DFT results

| Formula | Symmetry | Case | Method | Surface energy [J/m2] |
|---|---|---|---|---|
| zincblende thallium phosphide | - | (210) surface | DFT (r2SCAN) | 0.4 |
| S1 Sb2 Te2 | Pnma | (100) surface | r2SCAN+rVV10 | 0.2 |
| Ni2 Pd3 | C2/c | (15-1) surface | DFT (r2SCAN) | 1.6 |
| B1 Mo1 Nb1 | Cmcm | (151) surface | DFT (r2SCAN) | 3.2 |